DFT results

HSE06 gives cubic Al1 Fe1 Ru1 Ta1 [#216] a K0 of 250 GPa.
PBEsol gives tetragonal Ag1 Au1 Pd6 [#123] a K0 of 189 GPa.